Calculated properties

- Ge₇Si₉ (Cm), P(Si) defect (site 7 of 9), doped with 3.7% phosphorus: HSE calculated widest gap in the density of states around EF 0.954 eV, calculated HOMO-LUMO gap 0.000 eV